First-principles data

Within transition-state theory on RPBE//r2SCAN+rVV10, the etch step (*Si)3SiF + H(g) → (*Si)2SiHF + *Si• (H• breaking the Si-Si back bond) on Si(111) with one F bonded to every outermost Si atom (1.15 nm² surface cell) (remark: r2SCAN+rVV10 missed its lab check on barriers; semilocal DFT tends to lower or remove radicals' barriers; the saddle may be that of another motion) is found to have a log10 of the rate of crossing the barrier in s⁻¹ (from the gas at 1 Torr, per free site, 25 °C) of 2.4, a log10 of the rate of crossing the barrier in s⁻¹ (from the gas at 1 Torr, per free site, 250 °C) of 3.7 and a log10 of the rate of crossing the barrier in s⁻¹ (from the gas at 1 Torr, per free site, 600 °C) of 4.3.